formula	theory	vertical distance across the interface [Å]
Os(0001) on Zr-ended SrZrO3(010) (orthorhombic perovskite structure)	r2SCAN+rVV10	2.15
Rh(001) on SrO-ended SrTiO3(001) (cubic perovskite structure)	r2SCAN+rVV10	2.34